Calculated properties

r2SCAN meta-GGA predicts that Pt3 Sn4 U3 in I-43d has a V<sub>zz</sub> at the Sn nucleus of 3.71 ×10²¹ V/m² and an EFG asymmetry parameter η at the Sn site of 0.53. r2SCAN meta-GGA gives Ba3 In2 Pd4 in C2/m a V<sub>zz</sub> at the In nucleus of 14.7 ×10²¹ V/m², an EFG asymmetry parameter η at the In site of 0.13, a size of the In NMR quadrupolar coupling C<sub>Q</sub> of 275 MHz and a highest In NQR frequency of 45.8 MHz. r2SCAN meta-GGA gives Au1 Mg2 Zn1 in P2<sub>1</sub>/m a V<sub>zz</sub> at the Zn nucleus of 5.49 ×10²¹ V/m², an EFG asymmetry parameter η at the Zn site of 0.63, a size of the Zn NMR quadrupolar coupling C<sub>Q</sub> of 16.2 MHz and a highest Zn NQR frequency of 4.55 MHz. r2SCAN meta-GGA predicts that Cu6 Se8 Ta1 V1 in P-4m2 has a V<sub>zz</sub> at the Ta nucleus of -1.04 ×10²¹ V/m², an EFG asymmetry parameter η at the Ta site of 0.00, a size of the Ta NMR quadrupolar coupling C<sub>Q</sub> of 79.5 MHz, a highest Ta NQR frequency of 17.0 MHz, a V<sub>zz</sub> at the V nucleus of 0.24 ×10²¹ V/m² and an EFG asymmetry parameter η at the V site of 0.00. r2SCAN meta-GGA gives O3 Si1 Yb1 in Pm-3m a V<sub>zz</sub> at the Yb nucleus of 0.00 ×10²¹ V/m², a V<sub>zz</sub> at the Si nucleus of 0.00 ×10²¹ V/m², a V<sub>zz</sub> at the O nucleus of 10.1 ×10²¹ V/m², an EFG asymmetry parameter η at the O site of 0.00, a size of the O NMR quadrupolar coupling C<sub>Q</sub> of 6.27 MHz and a highest O NQR frequency of 1.88 MHz. r2SCAN meta-GGA predicts that Mo2 Ta5 in C2/m has a V<sub>zz</sub> at the Mo nucleus of 1.07 ×10²¹ V/m², an EFG asymmetry parameter η at the Mo site of 0.88, a size of the Mo NMR quadrupolar coupling C<sub>Q</sub> of 0.567 MHz and a highest Mo NQR frequency of 0.153 MHz. r2SCAN meta-GGA predicts that Sr2Ag6Zn in P-3m1 has a V<sub>zz</sub> at the Zn nucleus of -0.75 ×10²¹ V/m², an EFG asymmetry parameter η at the Zn site of 0.00, a size of the Zn NMR quadrupolar coupling C<sub>Q</sub> of 2.21 MHz and a highest Zn NQR frequency of 0.664 MHz. r2SCAN meta-GGA gives Cu2 Si3 Sr3 in Cmcm a V<sub>zz</sub> at the Cu nucleus of 7.47 ×10²¹ V/m², an EFG asymmetry parameter η at the Cu site of 0.43, a size of the Cu NMR quadrupolar coupling C<sub>Q</sub> of 39.7 MHz and a highest Cu NQR frequency of 20.5 MHz.